DFT results

compound & space group & theory & g(E_F) [per eV per atom] \\
\hline
Fe₂As₃S & Pm & r²SCAN & 0.19 \\
Sc4P3 & I-43d & r²SCAN & 0.92 \\
titanium gold tin nitride (Ti₄AuSnN₂) & P6̄m2 & r²SCAN & 0.49 \\
Ba4CaIr3O12 & C2/m & r²SCAN & 0.38 \\
Nb₄SnC₂S & P6̄m2 & r²SCAN & 0.38 \\
intermetallic RhCuSn₄ & I4/mcm & r²SCAN & 0.26 \\
praseodymium nickel germanide (PrNi₂Ge₂) & I4/mmm & r²SCAN & 0.68 \\
intermetallic MgRuRhSn & F4̄3m & r²SCAN & 0.30 \\
yttrium aluminum boride (YAlB₄) & Pbam & r²SCAN & 0.12 \\
potassium lithium copper arsenide (KLi₂Cu₂As₂) & R3̄m & r²SCAN & 0.16 \\
AgZn & Cm & r²SCAN & 0.22 \\
intermetallic Ba₂Ag₂Au & C2/m & r²SCAN & 0.58 \\